Calculated properties

crystal & space group & case & functional & remark & result \\
\hline
Si(100)-(2×1) slab with one OH at the same end of every dimer in a row and one H at the opposite end & - & Cl atom (in ClMoO2; bonded to Mo) of the adsorbed product of the step O-H* + MoO2Cl2 → O-MoO2Cl* + HCl, surface coverage 0.85 nm⁻² & PBEsol ΔSCF on r2SCAN+rVV10 geometries & its lab check passed, but had no case like this; the product may have lower forms; less sure, as electrons probably drifted into a level that the hole pulls down & BE(Cl 2p3/2) relative to E$_{vac}$ of the surface prior to adsorption (single-line experimental calibration) 203.99 eV \\
bare Cu(111) & - & full inhibitor layer of butanoic acid (bound by nPrCOOH → C4H7O2* + ½ H2), 1.48 nm² cell, 6.1 molecules per nm² & RPBE//r2SCAN+rVV10 & r2SCAN+rVV10 missed its lab check on layers' densities and losses & average energy change of the reaction per molecule 0.77 eV; reaction energy for re-adsorption of the most weakly bound molecule 1.98 eV \\
Al-terminated C2/m CuAl(001) under a thin melt-quenched TiN layer & - & layer of 44 atoms per nm², mean of 2 samples, cut with its top layer 0.22 Å above the next (Al) layer, termination variant 1, 146 Å² surface cell, cell with β = 125° & LAK + Boltzmann transport & the same calculation in r2SCAN missed its lab check on pure metals; a learned potential made the layer; the bare face reconstructs in this cell; so thin a layer can crystallize, which makes the result depend on the cell & diffuse scattering fraction 1 - p (0 for specular scattering) 0.808; direction-averaged (ρ − ρ$_{bulk}$)·d per surface of a thick film 18.99 μΩ cm nm; resistivity increase due to surface scattering times film thickness, per surface, for thick films carrying current along [010] 15.03 μΩ cm nm; resistivity increase due to surface scattering times film thickness, per surface, for thick films carrying current along [100] 22.95 μΩ cm nm \\
clean W(110) & - & surface W atom (bonded to 10 W, and to Cl of the adsorbate; level with the adsorbate-free surface's top heavy atom; one of 2 alike) beside the adsorbed product of the step HfCl4 → HfCl3* + Cl*, surface coverage 0.88 nm⁻² & PBEsol ΔSCF on r2SCAN+rVV10 geometries & its lab check passed, but had no case like this; the product may have lower forms & binding energy of the W 4f7/2 photoemission line (zero at the Fermi level, calibrated using one measured line) 31.25 eV; binding energy offset of the tungsten 4f7/2 photoemission peak from the substrate's own peak -0.14 eV \\
antipolar Pbca phase of ZrO$_2$ with Ca substituted on 3.12% of the cation sites and 1.56% of the O sites vacant for charge compensation & - & epitaxially strained to the (001) plane of the polar phase at +3% biaxial strain, in its own lowest-energy orientation, single Zr$_{31}$CaO$_{63}$ SQS & DFT (LDA) & not checked against measurements & ΔE vs. polar Pca21 film -32.4 meV per formula unit \\
gaseous W(NtBu)(NMe2) & - & name: (tert-butylimido)(dimethylamido)tungsten & ωB97M-V//ωB97X-D3(BJ) & a ground state's spin is unsure; spin-contaminated & energy of the relaxed cation relative to the cation at the neutral geometry -0.87 eV \\
O diffusion along the Σ13 (31-40)[0001] symmetric tilt grain boundary in hcp Ru & - & - & DFT (r2SCAN) & this method missed its lab check & O_i migration barrier, [0001] direction 0.83 eV; O_i migration barrier, [5$\bar{7}$20] direction 1.67 eV \\
polar orthorhombic (Pca21) ZrO2 with Te on 6.25% of the cation sites & - & stress-free, one quasi-random Zr30Te2O64 cell, uniform polarization reversal with oxygen crossing the cation planes, through Pbcm & r2SCAN+rVV10 & not checked against measurements & switching barrier E$_b$ 145.7 meV per formula unit; energy difference between the reversed and initial states at fixed dopant positions 0.1 meV per formula unit; half of the polarisation reversal 2P_s along the c-axis 69.7 μC cm⁻² \\
GeNiTa & Pnma & after r2SCAN structural relaxation, unit cell with b < a < c & hybrid DFT (HSE06) & - & Fermi velocity averaged over the Fermi surface 4.47 ×10⁵ m/s \\
SiCl$_3$I_ads → SiCl$_2$I_ads + Cl_ads on silicon-terminated TiSi$_2$(111) with the C54 structure & - & - & harmonic transition-state theory on optB88-vdW//rev-vdW-DF2 & the same calculation in rev-vdW-DF2 missed its lab check on barriers & log₁₀ of the forward rate constant k$_f$ (s⁻¹) at 200 °C 6.8; log₁₀ of the forward rate constant k$_f$ (s⁻¹) at 300 °C 7.8; log₁₀ of the forward rate constant k$_f$ (s⁻¹) at 400 °C 8.5; common logarithm of the rate constant of the back reaction in s⁻¹ per site, at 300 °C and unit coverages 0.7; log10 γ at 300 °C, γ = reaction probability per gas-surface collision -4.2 \\
SiO$_2$ on Si$_{0.75}$Ge$_{0.25}$(110) pseudomorphic to Si & - & O atom (bonded to 2 Si at 1.61 Å with an angle of 142°; 4.1 Å from the defect's centre; 3.6 Å into the amorphous SiO2 from the interface) at a Si dangling bond (backed by three O) (charge 0; spin moment 1 μB; 4.3 Å into the amorphous SiO2 from the interface) in a stack & HSE06 ΔSCF & atoms' shifts narrowly missed their lab check; one small model of the interface; the mean of any spin-split line & O 1s core-level shift relative to the same atom in the defect-free structure 0.00 eV \\
InGaZnO4 & P2/m & vacancy of Zn, Ga and Zn ordered in rows, charge -1, spin 1/2, about Cs symmetry, nucleus: O with 1 Zn at 2.02 Å and 3 In at 2.15 to 2.19 Å, 2.71 Å from the atom with the most spin & r2SCAN on HSE06 geometries & this charge is never the stable one; the sign means little, as η is near 1 & ¹⁷O NQCC 0.88 MHz \\
a-In-Ga-O (cation ratio In:Ga = 3:1) & - & In atom (bonded to 5 O; 3.45 Å from the defect) (the higher in shift of 2 such) at an O vacancy holding one H (charge -1; as H on metal; the missing O was bonded to 2 In and 1 Ga; nearest metals In at 2.0 Å, In at 2.0 Å, In at 3.4 Å, In at 3.4 Å and In at 3.5 Å) & DFT (r2SCAN) & not checked against measurements; a learned potential made the glass; metals trap two of the electrons, and in HSE06 such forms are almost never as stable as charge +1; without the cell's charged background, about 0.2 eV higher per unit of positive charge; with the core hole its sign may differ & ΔE$_B$(In 1s, initial state) with respect to the pristine-film In average -0.09 eV; In 1s BE shift (initial state only, same atom, defective minus pristine) -0.03 eV \\
COH* → CO* + H* on Co/Si-terminated CoSi(100) & - & - & optB88-vdW//rev-vdW-DF2 & not checked against measurements & surface reaction energy ΔE, each adsorbate in its own cell -1.73 eV \\
β-Ga2O3 & C2/m & Tc on Ga's site, on the Ga site with 6 O neighbours at a mean 2.00 Å, net spin 2 μB at charge +2 and 3 μB at charge +1 & DD-r2SCAN & - & ΔQ (+2/+1) 1.88 amu^½ Å; largest atomic displacement between the +2 and +1 charge states 0.12 Å \\
methylated a-SiO$_2$ representing SiOCH, with surface densities of 2.8 nm⁻² for Si-CH$_3$ and 1.4 nm⁻² for OH & - & reaction O-H* + BuCN → O-(BuCN·H)* (BuCN = pentanenitrile), surface cell area 1.45 nm², p = 10 Pa & transition-state theory on r2SCAN+rVV10 & this method missed its lab check on sticking probabilities; one patch of a glass that a learned potential made; the slab may have a lower form & Arrhenius activation energy for reaction from the adsorbed state (250 °C) 2.06 eV; log10 of the first-order pre-exponential factor for reaction of the adsorbed species in s⁻¹ at 250 °C 12.4; log10 k$_{fwd}$ (k$_{fwd}$ in s⁻¹, adsorbed reactant) at 250 °C -7.4; log10 of the back-reaction rate constant in s⁻¹ at 250 °C -4.1; log10 of the forward rate per site in s⁻¹ at 250 °C, ignoring the reverse reaction -12.9 \\
(431) twin grain boundary of β-Sn & - & - & DFT (r2SCAN) & r2SCAN puts another bulk phase lower; a lower structure may exist & nearest-neighbor Sn-Sn distance 2.93 Å \\
MoP (31$\bar{4}$2) twin boundary (WC type) & - & - & DFT (r2SCAN) & not checked against measurements & grain boundary energy (γ$_{gb}$) 1.899 J m⁻²; ΔV/A 0.28 Å \\
short-circuited IrO$_2$(100)/Pca2_1-Hf$_{0.5}$Zr$_{0.5}$O$_2$(001)/IrO$_2$(100) heterostructure with each electrode terminated by its O plane & - & 8 cation planes thick, ordered alloy, rutile IrO2 strained to fit the film, abrupt single-domain model, polarization counted from cubic fluorite, polarized from bottom to top, with one O vacancy in the outermost layer at the bottom interface, one per 79 Å², neutral cell & r2SCAN+rVV10 & not checked against measurements; the film became distorted at an interface & d(vacancy–nearest Zr) after relaxation 2.62 Å; d(vacancy–nearest O) after relaxation 1.79 Å; d(vacancy–nearest Hf) after relaxation 2.05 Å \\
CF$_4$ adsorbed on OH-terminated amorphous Al$_2$O$_3$ (7.2 OH nm⁻²) & - & intact molecule, surface coverage 0.90 nm^-2 & rev-vdW-DF2//r2SCAN+rVV10 & not checked against measurements; one small patch, and a learned potential made the glass; the surface is metastable, as it has a lower form; a bond of the surface opens & adsorption energy (negative if bound) -0.26 eV \\
nitrogen-deficient layered hexagonal Al$_{0.75}$Sc$_{0.25}$N (no buckling allowed) with Be at a cation fraction of 6.25% compensated by vacancies at 2.08% of the nitrogen positions & - & zero stress, one Al$_{33}$Sc$_{12}$Be$_3$N$_{47}$ special quasirandom structure (SQS) & DFT (r2SCAN) & not checked against measurements & total energy relative to the wurtzite structure 130.7 meV per formula unit \\
a-In-Ga-O (cation ratio In:Ga = 2:1) & - & O atom (of those within 4 Å) whose 1s level changes most at an O vacancy (charge +2) & LAK ΔSCF on r2SCAN geometries & not checked against measurements; a learned potential made the glass; without the cell's charged background, about 0.2 eV higher per unit of positive charge; some sites aren't minima in HSE06; some sites include a lasting rearrangement of the glass & average O 1s chemical shift from the mean oxygen binding energy in the defect-free film (7 sites) 0.61 eV; O 1s core-level binding energy shift relative to the O average in the defect-free film (minimum over 7 sites) 0.14 eV; O 1s core-level binding energy shift relative to the O average in the defect-free film (maximum over 7 sites) 1.30 eV \\
β-Si3N4(0001) with 6.0 NH2 and 6.0 NH per nm² & - & reaction N-H* + N-Si(SiCl3)Cl2* → (N)2Si(SiCl3)Cl* + HCl (later ligand exchange; following N-H* + Si2Cl6 → N-Si(SiCl3)Cl2* + HCl; the grafted Si is bonded to one NH of the surface; SiCl3 = trichlorosilyl), 1.50 nm² cell & transition-state theory on rev-vdW-DF2//r2SCAN+rVV10 & r2SCAN+rVV10 missed its lab check on barriers; may be largely strain; the products lie above the transition state; the saddle may be that of another motion & log10[k(100 °C)/s⁻¹] -5.5; log10[k(200 °C)/s⁻¹] -1.4; log10[k(300 °C)/s⁻¹] 1.4; log10[k(400 °C)/s⁻¹] 3.3 \\
CHCHCCHC(ads) → CCHCCHC(ads) + H(ads) on the Ni(111) surface & - & - & rev-vdW-DF2 & not checked against measurements & surface reaction energy ΔE, each adsorbate in its own cell 0.12 eV \\
an isolated pair of neutral Cd and Te atoms & - & lowest electronic state found, relative to the separate atoms & scalar-relativistic Hartree-Fock & not checked against measurements & V(r = 1.4 Å) 51.10 eV; V(r = 1.5 Å) 33.92 eV; V(r = 1.6 Å) 22.65 eV; V(r = 1.8 Å) 10.06 eV; V(r = 2 Å) 4.284 eV; V(r = 2.2 Å) 1.716 eV \\
Os (osmium) & P6$_3$/mmc & free-standing (10$\bar{1}$0) slab, 0.71 nm thick,, 6 atomic planes, top and bottom Os-terminated and truncated 0.79 Å above the next plane, [1$\bar{2}$10] transport at 300 K & DFT (r2SCAN) & not checked against measurements; magnetic here, unlike the bulk, perhaps spuriously; functionals differ widely on its moments & conductance per unit width in the ballistic limit 15.0 G₀/nm; ballistic conductance per unit cross-sectional area 1.63 ×10¹⁵ S/m²; ballistic G/A as a fraction of the bulk value 1.39; conductivity normalised by its bulk value at the same constant τ 0.958; percentage of ballistic conductance carried by majority-spin electrons 45 % \\
NH$_3$ adsorbed on hydroxylated tetragonal SrTiO$_3$(001), SrO-terminated, with 3.3 OH bridging two Sr and 3.3 lattice OH per nm² & - & intact molecule, surface coverage 0.83 nm^-2 & r2SCAN+rVV10 & not checked against measurements; the real surface's reconstruction is left out; the surface is metastable, as it has a lower form & adsorption energy (negative if bound) -0.67 eV \\
gaseous TeMe(SH) & - & - & PBE0-D3(BJ) & - & molecular dipole 1.69 D; orbital energy of the HOMO -6.25 eV; calculated HOMO–LUMO gap 4.76 eV; ZPE correction to the electronic energy 120.8 kJ/mol; standard molar entropy at 298 K 328 J/(mol K); harmonic wavenumber of the most intense infrared absorption 296 cm^-1 \\
amorphous HfO$_2$ with 6.7 OH groups/nm² & - & N atom (bonded to 2 C and Hf; accepting an H bond from O) of intact adsorbed Hf(NMe2)4, surface coverage 0.84 nm⁻² & r2SCAN+rVV10 & one small patch, and a learned potential made the glass; at best metastable, as a reacted form is lower; a bond of the surface opens & shortest N–C bond length 1.45 Å; distance from N to its farthest bonded C neighbor 1.46 Å; r(N-Hf) 2.06 Å; H-bond distance as acceptor, measured to the H on the donor O 1.87 Å; height z (z = 0 at the top heavy atom of the adsorbate-free surface) 1.1 Å \\
the gas-phase oxidative addition Ru(dmbd)(CO)2 + CH3OH → RuH(CH3O)(dmbd)(CO)2 & - & dmbd: 2,3-dimethylbutadiene & ωB97X-D3(BJ) & - & first reactant's Hirshfeld charge on ruthenium 0.30 e; d(O–H) of the reacting bond in the second reactant 0.96 Å; MBO(O–H) for the reacting bond in the second reactant 0.98; Hirshfeld atomic charge q(O) in the second reactant -0.26 e \\
gas-phase reaction SiMe3(tBu) → SiMe3 + tBu & - & - & CCSD(T)//PBE0-D3(BJ) & - & bond dissociation enthalpy at 298 K 349.0 kJ/mol \\
two-atom system of uncharged S and Fe in free space & - & ΔE = E$_{pair}$ − ΣE_atom, lowest electronic state identified & scalar-relativistic MP2 & not checked against measurements & V(r = 0.2 Å) 7956.4 eV; V(r = 0.25 Å) 5039.9 eV; V(r = 0.3 Å) 3292.3 eV; V(r = 0.35 Å) 2236.3 eV; V(r = 0.4 Å) 1561.6 eV; V(r = 0.45 Å) 1117.4 eV \\